First-principles data

TiN(111) with a monolayer of O occupying the next N sites and an H:O ratio of 1:3 in that layer, versus amorphous HfO₂ with 6.7 OH per nm², initial uptake of MoO2Cl2 after the inhibitor butanethiol (100 Pa; a full layer wherever it stays), precursor at 10 Pa | transition-state theory on rev-vdW-DF2//r²SCAN+rVV10 (no better than guessing on published processes) (remark: this method missed its lab check on sticking probabilities; first steps on ideal surfaces, not a film's selectivity; one patch of a glass that a learned potential made; the limits are for a further step that takes 1 s or no time; this approach missed its lab check on selectivity; uptake on oxidised TiN is rough) | lower-bound estimate of the decadic logarithm of the uptake-rate ratio of oxidised TiN to HfO₂ at 250 °C: -1.7 | upper limit of log10 of the uptake rate on oxidised TiN over that on HfO₂ at 250 °C: 4.9